{"compound": "3C-gallium phosphide", "system": "cadmium–magnesium defect pair (Cd(Ga)–Mg(Ga)), charge -1, spin 1/2, about Cs symmetry, nucleus: P with 4 Ga at 2.35 to 2.37 Å, 3.75 Å from the atom with the most spin, mean of 2 alike", "method": "PBEsol on HSE06 geometries", "remark": "the isotropic part lacks core polarization; in a test radical the isotropic part was over 25% off the all-electron value", "isotropic ³¹P hyperfine coupling constant [MHz]": 7.08, "dipolar ³¹P hyperfine coupling T (A∥ = A_iso + 2T) [MHz]": 7.69}